First-principles data

Formula & Symmetry & Method & n$_∞$ & Clamped-ion dielectric permittivity ε(∞) & n(589 nm) & Birefringence in the long-wavelength limit & Birefringence at 589 nm & Direct-transition absorption onset at α = 1 × 10⁴ cm⁻¹ [eV] \\
\hline
CsCmPo2 & R-3m & r2SCAN+rVV10 shifted to the HSE06 gap & 2.69 & 7.22 & 3.25 & 0.204 & 0.557 & 1.89 \\